{"compound": "Cu₃InGa₂S₃Se₃", "space_group": "P31m", "method": "PBEsol", "crystallographic density Dx [g/cc]": 5.132, "mean nearest-neighbour (NN) spacing [Å]": 2.329, "unit cell dimension a [Å]": 6.759, "c [Å]": 6.363, "mean In–neighbor distance (4 nearest neighbors) [Å]": 2.604, "mean Ga–neighbor distance (4 nearest neighbors) [Å]": 2.382}
{"compound": "Ni₂PSbS₂", "space_group": "P2₁", "method": "PBE", "crystallographic density Dx [g/cc]": 5.742, "mean nearest-neighbour (NN) spacing [Å]": 2.288, "unit cell dimension a [Å]": 5.777, "lattice constant b [Å]": 5.761, "c [Å]": 5.808, "conventional unit cell angle β [deg]": 90.12}